Computed values

| formula | space group | case | theory | remark | result |
|---|---|---|---|---|---|
| AgMgAsS4 | I-4 | - | MACE-MPA-0 (machine-learned potential) | - | lowest optical-branch frequency at the BZ center (negative for an imaginary mode) 48.02 cm^-1 |
| omega-Ti | - | -1.2% [1-100] uniaxial strain | vdW-DF-cx | - | mean Fermi speed 2.251 10⁵ m/s |
| InGeS | R-3m | - | rVV10 | - | lowest optical-branch frequency at the BZ center (negative for an imaginary mode) 40.91 cm^-1 |
| titanium iridium germanide (Ti2IrGe5) | C222 | - | DFT (PBEsol) | - | θ_D from the mean sound velocity 345.3 K |
| calcium mercury zinc selenide (CaHg2Zn2Se5) | I-4m2 | - | DFT (r2SCAN) | - | calculated energy gap 0.87 eV |
| In2GaSb2As | P3m1 | - | DFT (r2SCAN) | metallic, and in good metals electrons carry most of the heat; the lattice part leaves out scattering by electrons, so may be too high | lowest optical-branch frequency at the BZ center (negative for an imaginary mode) 33.64 cm^-1; Tr(κ_L)/3 at 300 K 12.20 W/(m·K); lattice thermal conductivity κ_⊥ (normal to c) at 300 K 12.98 W/(m·K); lattice thermal conductivity κ_L along c at 300 K 10.63 W/(m·K); average lattice thermal conductivity of the isotopically pure crystal at 300 K 12.28 W/(m·K) |
| Ag2HgSiSe3Te | Cm | - | PET-OMat-S (machine-learned potential) | - | lowest optical-branch frequency at the BZ center (negative for an imaginary mode) 22.03 cm^-1 |
| K2Mg2AsBi | P4mm | - | DFT (r2SCAN) | - | calculated energy gap 1.13 eV |
| BaSrGe | F-43m | - | DFT (PBEsol) | - | enthalpy of formation -0.48 eV/atom |
| potassium cadmium thorium sulfide (K2CdThS4) | P2/m | - | PET-MAD-S 1.6+D3(BJ) (machine-learned potential) | - | incompressibility 46 GPa |
| barium cobalt nickel arsenide (BaCoNiAs2) | I-4m2 | with the lattice vectors of BaCoNiP2 | SevenNet-0 (machine-learned potential) | - | lowest optical-branch frequency at the BZ center (negative for an imaginary mode) 90.00 cm^-1 |
| francium palladium hydride (FrPdH2) | Cmcm | - | DFT (r2SCAN) | - | lattice constant a 5.883 Å; lattice constant b 11.56 Å; lattice parameter c 5.456 Å; density 5.934 g/cm^3; average nearest-neighbour interatomic distance 2.110 Å; mean nearest-neighbour (NN) distance of palladium for a coordination number of 4 1.766 Å |